{"formula": "Zn2SeTe", "sg": "P3m1, No. 156", "case": "ε_[0001] = -2.4%, uniaxial", "xc": "DFT-r2SCAN", "directional harmonic mean hole mass ⟨1/mh*⟩⁻¹ [m0]": 0.319, "ΔE vs. the undeformed cell [meV/atom]": 4.661, "stress along the uniaxial loading direction (positive for tension) [GPa]": -2.357}
{"formula": "Rb2Te (dirubidium telluride)", "sg": "P63/mmc, No. 194", "xc": "SCAN", "directional harmonic mean hole mass ⟨1/mh*⟩⁻¹ [m0]": 0.508}
{"formula": "Sr2OI2", "sg": "Cmmm, No. 65", "xc": "DFT-PBEsol", "remark": "doubtful", "directional harmonic mean hole mass ⟨1/mh*⟩⁻¹ [m0]": 0.523}
{"formula": "ZnIn2Se4 (zinc indium selenide)", "sg": "Aem2, No. 39", "xc": "PBE+D3(BJ)", "remark": "doubtful", "directional harmonic mean hole mass ⟨1/mh*⟩⁻¹ [m0]": 0.226}
{"formula": "Pb3SnTe4", "sg": "P4/mmm", "case": "+2.4% biaxial strain in the (001) plane", "xc": "DFT-PBE", "directional harmonic mean hole mass ⟨1/mh*⟩⁻¹ [m0]": 0.111, "mean biaxial stress (tension positive) [GPa]": 2.326}
{"formula": "RuTeSe", "sg": "Pmn21", "xc": "DFT-PBEsol", "directional harmonic mean hole mass ⟨1/mh*⟩⁻¹ [m0]": 0.502, "Voigt–Reuss–Hill shear modulus [GPa]": 78.14, "Hill Young's modulus EH [GPa]": 196.1, "Poisson's ratio (Voigt–Reuss–Hill average)": 0.255, "vL (polycrystal) [km/s]": 5.311}
{"formula": "W2MoO9", "sg": "Cmmm, No. 65", "case": "ε_[010] = -2.4%, uniaxial", "xc": "DFT-PBE", "remark": "doubtful: the gap is so narrow that the bands may be inverted", "directional harmonic mean hole mass ⟨1/mh*⟩⁻¹ [m0]": 1.850}
{"formula": "cubic diamond (carbon)", "case": "ε_biax = -1.5% in the (001) plane", "xc": "PBEsol+D3", "directional harmonic mean hole mass ⟨1/mh*⟩⁻¹ [m0]": 0.338, "experiment": "unstrained C (diamond, Fd-3m): hole mass 0.75 m_e (298 K)"}
{"formula": "Ta2O5 (ditantalum pentoxide)", "sg": "Cmmm, No. 65", "case": "ε_biax = +4.5% in the (001) plane", "xc": "RPBE", "directional harmonic mean hole mass ⟨1/mh*⟩⁻¹ [m0]": 2.308}
{"formula": "Zn3SeTe2", "sg": "P3m1", "xc": "DFT-PBEsol", "directional harmonic mean hole mass ⟨1/mh*⟩⁻¹ [m0]": 0.182}
{"formula": "YAlO3 (yttrium monoaluminate)", "sg": "R-3, No. 148", "xc": "DFT-PBEsol", "directional harmonic mean hole mass ⟨1/mh*⟩⁻¹ [m0]": 1.624}
{"formula": "Tl6SiGeF14", "sg": "Cmmm, No. 65", "case": "ε_biax = +1.2% in the (100) plane", "xc": "DFT-r2SCAN", "remark": "doubtful", "directional harmonic mean hole mass ⟨1/mh*⟩⁻¹ [m0]": 1.191}
{"formula": "Si3C5", "sg": "P-43m", "xc": "DFT-r2SCAN", "directional harmonic mean hole mass ⟨1/mh*⟩⁻¹ [m0]": 0.456}
{"formula": "NaLiTa2O6", "sg": "Cmmm, No. 65", "xc": "DFT-PBE", "remark": "doubtful", "directional harmonic mean hole mass ⟨1/mh*⟩⁻¹ [m0]": 1.735}
{"formula": "LaYAl2O6", "sg": "R32, No. 155", "case": "ε_biax = +1% in the (0001) plane", "xc": "DFT-PBE", "directional harmonic mean hole mass ⟨1/mh*⟩⁻¹ [m0]": 0.989, "ΔE vs. the undeformed cell [meV/atom]": 2.702, "mean biaxial stress (tension positive) [GPa]": 4.272}
{"formula": "rutile (titanium(IV) oxide)", "case": "ε_[001] = -0.8%, uniaxial", "xc": "PBE+D3(BJ)-ATM", "directional harmonic mean hole mass ⟨1/mh*⟩⁻¹ [m0]": 3.491, "ΔE vs. the undeformed cell [meV/atom]": 0.834, "stress along the uniaxial loading direction (positive for tension) [GPa]": -3.095, "experiment": "unstrained TiO2 (anatase, I41/amd): hole mass 0.8 m_e"}
{"formula": "ZrTiO4 (zirconium titanate)", "sg": "P-4m2, No. 115", "case": "10 GPa", "xc": "DFT-r2SCAN", "remark": "doubtful", "directional harmonic mean hole mass ⟨1/mh*⟩⁻¹ [m0]": 1.176}
{"formula": "HfSi3O8", "sg": "P2, No. 3", "case": "ε_biax = +1.5% in the (001) plane", "xc": "DFT-PBE", "remark": "doubtful", "directional harmonic mean hole mass ⟨1/mh*⟩⁻¹ [m0]": 2.201, "ΔE vs. the undeformed cell [meV/atom]": 5.752}
{"formula": "Ge4SSe3", "sg": "Pm", "xc": "rev-vdW-DF2", "directional harmonic mean hole mass ⟨1/mh*⟩⁻¹ [m0]": 0.571}
{"formula": "CdZn2In2O6", "sg": "R3m, No. 160", "case": "ε_biax = +0.8% in the (11-20) plane", "xc": "DFT-PBEsol", "remark": "doubtful", "directional harmonic mean hole mass ⟨1/mh*⟩⁻¹ [m0]": 0.863}
{"formula": "ScAuF4", "sg": "R-3m, No. 166", "xc": "DFT-PBE", "remark": "doubtful", "directional harmonic mean hole mass ⟨1/mh*⟩⁻¹ [m0]": 4.650}
{"formula": "InAlP2", "sg": "P3m1", "xc": "DFT-PBEsol", "directional harmonic mean hole mass ⟨1/mh*⟩⁻¹ [m0]": 0.297, "Voigt–Reuss–Hill shear modulus [GPa]": 36.97, "Hill Young's modulus EH [GPa]": 95.37, "elastic stiffness coefficient c11 [GPa]": 128.5, "elastic stiffness coefficient c12 [GPa]": 54.03}
{"formula": "SnGeSi8C10", "sg": "Pm, No. 6", "case": "strained +3.6% in shear between [001] and [010]", "xc": "DFT-PBEsol", "directional harmonic mean hole mass ⟨1/mh*⟩⁻¹ [m0]": 0.615, "ΔE vs. the undeformed cell [meV/atom]": 5.999, "shear stress σs [GPa]": 4.838}
{"formula": "InBr3 (indium tribromide)", "sg": "R-3c, No. 167", "xc": "PBE+D3(BJ)", "directional harmonic mean hole mass ⟨1/mh*⟩⁻¹ [m0]": 0.663}